## AlAu<sub>7</sub> (Fm-3m, no. 225)
r2SCAN results
mean Bader charge (Au): -0.21 e
mean Bader charge (Al): 1.50 e

## Cr<sub>3</sub>Cu<sub>2</sub>NiSe<sub>8</sub> (R-3m, no. 166)
r2SCAN results
electrons per atom (filled shells, Se 4p): 4.6
band centre from the Fermi level (filled shells, Se 4p): -3.23 eV

## Br<sub>6</sub>PdPt<sub>2</sub> (C2/c, no. 15)
r2SCAN+rVV10 results
energy above hull: 60 meV/atom
cohesive energy: 3.11 eV/atom
density: 6.64 g/cm³
formation energy with spin-orbit coupling: -0.251 eV/atom

## Li<sub>2</sub>MnSe<sub>4</sub>Y (P2/m, no. 10)
HSE06 results
calculated band gap: 0.0 eV

## ordered Rb<sub>0.5</sub>K<sub>0.5</sub>MgP (P4mm, no. 99)
r2SCAN+rVV10 results
electron mass (in the ab plane): 0.23 m_e
electron mass (along c): 0.26 m_e

## AsBa<sub>2</sub>Sr (R3m, no. 160)
r2SCAN+rVV10 results
magnetisation: 0.053 T
spin polarisation at Fermi level: 81 %

## alpha-beryllium sulphate
r2SCAN results
electrons per atom (filled shells, S 3p): 1.2
band centre from the valence band top (filled shells, S 3p): -6.19 eV
electrons per atom (filled shells, O 2p): 4.9
band centre from the valence band top (filled shells, O 2p): -2.66 eV

## C<sub>12</sub>H<sub>10</sub>O<sub>2</sub> (P-1, no. 2)
r2SCAN+rVV10 results
nearest neighbours (C–H): 1.08 Å
nearest neighbours (C–O): 1.23 Å
nearest neighbours (C–C): 1.35 Å

## Mg<sub>2</sub>O<sub>4</sub>Pd (Cmmm, no. 65)
r2SCAN shifted to the HSE06 gap results
refractive index at long wavelengths: 2.17
electronic permittivity: 4.70
refractive index at 589 nm: 2.26
birefringence at long wavelengths: 0.228
birefringence at 589 nm: 0.259
Abbe number: 17

## B<sub>4</sub>Ca<sub>2</sub>Co<sub>2</sub>Ir<sub>2</sub>Rh (Fmmm, no. 69)
r2SCAN results
colour CIELAB (L*): 75
colour CIELAB (a*): 2
colour CIELAB (b*): 3
colour CIELAB (C*): 3

## Sm8CoGa3 (P63mc)
r2SCAN results
remark: 4f levels left out
calculated band gap: 0.1 eV

## Ge<sub>2</sub>Ir<sub>2</sub>Y (P4/nmm, no. 129)
r2SCAN results
elastic constant (C11): 236 GPa
elastic constant (C12): 141 GPa
elastic constant (C13): 143 GPa
elastic constant (C33): 258 GPa
elastic constant (C44): 54.7 GPa
elastic constant (C66): 54.5 GPa

## Al<sub>4</sub>Pd<sub>4</sub>Pt<sub>5</sub> (I4/m, no. 87)
r2SCAN results
formation energy: -0.8 eV/atom

## Al<sub>7</sub>Ca (Fm-3m, no. 225)
r2SCAN results
unscreened plasma energy of free electrons: 7.45 eV
lowest plasmon: 14.83 eV
plasmonic quality −ε1/ε2 at 633 nm: 1.1
sunlight absorbed by an opaque piece: 18 %
daylight through a 10 nm film: 10 %
mean interband ε2 from 800 to 2500 nm: 64

## 8H perovskite Ba<sub>4</sub>NaO<sub>12</sub>Ru<sub>3</sub>
r2SCAN results
nearest neighbours (Ru–O): 1.86 Å
nearest neighbours (Na–O): 2.24 Å
nearest neighbours (Ba–O): 2.86 Å

## C<sub>14</sub>H<sub>13</sub>BClF<sub>2</sub>N<sub>3</sub>O (P-1, no. 2)
r2SCAN+rVV10 results
mean Bader charge (F): -0.86 e